First-principles data

r2SCAN gives LaScCo4B4 (space group P4/mmm) a density of 6.62 g/cm³, an energy above competing phases of 4 meV/atom, a cohesive energy of 5.66 eV/atom and a states at Fermi level of 0.30 per eV per atom.

r2SCAN+rVV10 gives BaCuSn2 (space group Cmcm) a share of sunlight that a flat surface absorbs of 47 %, a plasmonic quality −ε1/ε2 at 633 nm of 0.00 and a reflectance at 633 nm of 49 %.

r2SCAN+rVV10 gives Mg2PBr (space group I-42d) a density of 2.48 g/cm³, an energy above competing phases of 180 meV/atom and a cohesive energy of 3.13 eV/atom.

r2SCAN gives RbK3BH4 (space group P-4m2) a volume of 34.9 Å³ per atom.